## Al2O3 on (001)-oriented Ge, O atom (bonded to 3 Al at 1.77 to 1.83 Å; 2.3 Å into the amorphous Al2O3 from the interface) in a stack
HSE06 results
remark: one small model of the interface
intrinsic-atomic-orbital (IAO) charge of O (ground state): -0.93 e

## Al0.25Ga0.75N(0001)–Al2O3 interface structure, O atom (bonded to 3 Al at 1.76 to 1.86 Å; 3.2 Å from the defect's centre; 5.2 Å into the amorphous Al2O3 from the interface at the Ga face (0001) of Al0.25Ga0.75N) at an O vacancy (charge +2; 3.9 Å into the amorphous Al2O3 from the interface at the N face (000-1) of Al0.25Ga0.75N) in a stack
HSE06 results
remark: one small model of the interface; the glass has partly ordered; includes a wider rearrangement of the stack; atoms move off their sites
intrinsic-atomic-orbital (IAO) charge of O (ground state): -0.90 e

## o-phase Hf0.5Zr0.5O2(100) on an amorphous Al2O3 layer, O atom (bonded to 3 Al at 1.76 to 1.88 Å; 4.9 Å into the amorphous Al2O3 from the interface) in a stack
HSE06 results
remark: one small model of the interface; the alloy is an ordered stand-in
intrinsic-atomic-orbital (IAO) charge of O (ground state): -0.90 e

## HfSiO4 on Si(001), O atom (bonded to 2 Si at 1.64 Å with an angle of 143°; 4.1 Å from the defect's centre; 0.1 Å into the Si from the interface) at a Si dangling bond (backed by three Si) (charge -1; 0.2 Å into the Si from the interface) in a stack
HSE06 results
remark: one small model of the interface
intrinsic-atomic-orbital (IAO) charge of O (ground state): -0.90 e

## amorphous HfO2 on amorphous SiO2, O atom (bonded to 2 Si at 1.63 Å with an angle of 130°; 5.9 Å into the amorphous SiO2 from the interface) in a stack
HSE06 results
remark: one small model of the interface
intrinsic-atomic-orbital (IAO) charge of O (ground state): -0.91 e

## amorphous Al2O3 on an amorphous InGaZn4O7 substrate, O atom (bonded to 2 Al at 1.78 to 1.81 Å and 1 Zn at 2.20 Å; 4.1 Å from the defect's centre; 0.6 Å into the amorphous Al2O3 from the interface) at an O vacancy with 2 N in place of 2 O beside it (charge +3; spin moment 1 μB; 1.3 Å into the amorphous Al2O3 from the interface) in a stack
HSE06 results
remark: one small model of the interface; includes a wider rearrangement of the stack; atoms move off their sites
intrinsic-atomic-orbital (IAO) charge of O (ground state): -1.04 e

## amorphous HfO2 on an amorphous InGa3Zn2O8 substrate, O atom (bonded to 2 Ga at 1.79 to 2.01 Å and 1 In at 2.14 Å; 3.7 Å from the defect's centre; 2.4 Å into the amorphous InGa3Zn2O8 from the interface) at an O vacancy (charge 0; 4.1 Å into the amorphous InGa3Zn2O8 from the interface) in a stack
HSE06 results
remark: one small model of the interface; includes a wider rearrangement of the stack
intrinsic-atomic-orbital (IAO) charge of O (ground state): -0.81 e

## amorphous Al2O3 layer on beta-Ga2O3(-201), O atom (bonded to 3 Al at 1.76 to 2.08 Å; 4.8 Å from the defect's centre; 3.5 Å into the amorphous Al2O3 from the interface) at an O vacancy (charge 0; 5.4 Å into the amorphous Al2O3 from the interface) in a stack
HSE06 results
remark: one small model of the interface; the glass has partly ordered
intrinsic-atomic-orbital (IAO) charge of O (ground state): -0.89 e

## HfO2 on (001)-oriented Ge, O atom (bonded to 3 Hf at 1.98 to 2.15 Å; 6.2 Å into the amorphous HfO2 from the interface) in a stack
HSE06 results
remark: one small model of the interface
intrinsic-atomic-orbital (IAO) charge of O (ground state): -0.74 e

## SiO2/4H-SiC stack with (0001) and (000-1) interfaces, O atom (bonded to 3 Si at 1.75 to 1.78 Å; 1.8 Å from the defect's centre; 4.0 Å into the amorphous SiO2 from the interface at the Si face (0001) of 4H-SiC) at a Si dangling bond (backed by three O) (charge +1; 4.3 Å into the amorphous SiO2 from the interface at the Si face (0001) of 4H-SiC) in a stack
HSE06 results
remark: one small model of the interface
intrinsic-atomic-orbital (IAO) charge of O (ground state): -0.86 e

## SiO2 on (001)-oriented Si, O atom (bonded to 2 Si at 1.62 Å with an angle of 132°; 3.8 Å from the defect's centre; 3.0 Å into the amorphous SiO2 from the interface) at a Si dangling bond (backed by three Si, a model of the Pb1 centre) with added Cl (charge 0; at the interface) in a stack
HSE06 results
remark: one small model of the interface
intrinsic-atomic-orbital (IAO) charge of O (ground state): -0.93 e

## monoclinic-phase (001) ZrO2 on top of a-SiO2, O atom (bonded to 2 Si at 1.61 Å with an angle of 155°; 6.7 Å into the amorphous SiO2 from the interface) in a stack
HSE06 results
remark: one small model of the interface
intrinsic-atomic-orbital (IAO) charge of O (ground state): -0.92 e

## atomistic model 2 of the all-amorphous SiO2-on-InGaZnO4 stack, O atom (bonded to 2 Ga at 1.92 to 2.06 Å, 1 Zn at 1.98 Å and 1 In at 2.22 Å; 5.9 Å into the amorphous InGaZnO4 from the interface) in a stack
HSE06 results
remark: one small model of the interface
intrinsic-atomic-orbital (IAO) charge of O (ground state): -0.89 e

## GaN(0001)–Al2SiO5 interface structure, O atom (bonded to 2 Al at 1.82 to 1.83 Å and 1 Ga at 1.90 Å; 0.9 Å into the amorphous Al2SiO5 from the interface at the Ga face (0001) of GaN) in a stack
HSE06 results
remark: one small model of the interface
intrinsic-atomic-orbital (IAO) charge of O (ground state): -0.84 e

## In0.5Ga0.5As(110)–Al2O3 interface structure, O atom (bonded to 3 Al at 1.75 to 1.84 Å; 4.0 Å into the amorphous Al2O3 from the interface) in a stack
HSE06 results
remark: one small model of the interface; the alloy is an ordered stand-in
intrinsic-atomic-orbital (IAO) charge of O (ground state): -0.90 e

## amorphous Al2O3 film on SnO(001), O atom (bonded to 4 Al at 1.81 to 2.03 Å; 3.6 Å into the amorphous Al2O3 from the interface) in a stack
HSE06 on HSE06+D3(BJ) geometries results
remark: one small model of the interface
intrinsic-atomic-orbital (IAO) charge of O (ground state): -0.86 e

## amorphous Al2O3 on amorphous In3GaZn2O8, O atom (bonded to 3 Al at 1.73 to 2.07 Å; 4.2 Å into the amorphous Al2O3 from the interface) in a stack
HSE06 results
remark: one small model of the interface
intrinsic-atomic-orbital (IAO) charge of O (ground state): -0.92 e

## Si4O5N2 on (001)-oriented Si, O atom (bonded to 2 Si at 1.63 to 1.65 Å with an angle of 121°; 5.3 Å from the defect's centre; 1.9 Å into the Si from the interface) at interstitial H (charge -1; 0.7 Å into the Si from the interface) in a stack
HSE06 results
remark: one small model of the interface
intrinsic-atomic-orbital (IAO) charge of O (ground state): -0.92 e

## amorphous ZrO2 on amorphous Al2O3, O atom (bonded to 3 Al at 1.80 to 1.94 Å; 2.4 Å from the defect's centre; 2.7 Å into the amorphous Al2O3 from the interface) at an O vacancy (charge 0; 3.1 Å into the amorphous Al2O3 from the interface) in a stack
HSE06 results
remark: one small model of the interface; includes a wider rearrangement of the stack
intrinsic-atomic-orbital (IAO) charge of O (ground state): -0.90 e

## amorphous HfO2 on an amorphous Al2O3 substrate, O atom (bonded to 3 Al at 1.74 to 1.85 Å; 2.4 Å from the defect's centre; 3.0 Å into the amorphous Al2O3 from the interface) at an O vacancy (charge 0; 1.9 Å into the amorphous Al2O3 from the interface) in a stack
HSE06 results
remark: one small model of the interface
intrinsic-atomic-orbital (IAO) charge of O (ground state): -0.90 e

## Al2O3/SiO2 on Si(001), O atom (bonded to 3 Al at 1.79 to 1.95 Å; 4.5 Å into the amorphous Al2O3 from the SiO2/Al2O3 interface nearest the channel's lower face) in a stack
HSE06 results
remark: one small model of the interface
intrinsic-atomic-orbital (IAO) charge of O (ground state): -0.89 e

## amorphous Al2O3 film on ZnO(11-20), O atom (bonded to 3 Al at 1.79 to 1.80 Å; 5.2 Å into the amorphous Al2O3 from the interface) in a stack
HSE06 results
remark: one small model of the interface
intrinsic-atomic-orbital (IAO) charge of O (ground state): -0.89 e

## GaN capped with SiO2 on its polar surfaces, O atom (bonded to 2 Si at 1.63 Å with an angle of 130°; 5.0 Å from the defect's centre; 4.4 Å into the amorphous SiO2 from the interface at the Ga face (0001) of GaN) at an O vacancy (charge 0; 3.6 Å into the amorphous SiO2 from the interface at the Ga face (0001) of GaN) in a stack
HSE06 results
remark: one small model of the interface
intrinsic-atomic-orbital (IAO) charge of O (ground state): -0.92 e

## SiO2 on Si0.75Ge0.25(001) biaxially strained to the Si lattice constant, O atom (bonded to 2 Si at 1.60 to 1.64 Å with an angle of 146°; 3.2 Å from the defect's centre; 0.8 Å into the amorphous SiO2 from the interface) at a Si dangling bond (backed by two Si and one Ge, a model of the Pb1 centre) (charge -1; 0.7 Å into the Si0.75Ge0.25 from the interface) in a stack
HSE06 results
remark: one small model of the interface; the alloy is an ordered stand-in
intrinsic-atomic-orbital (IAO) charge of O (ground state): -0.92 e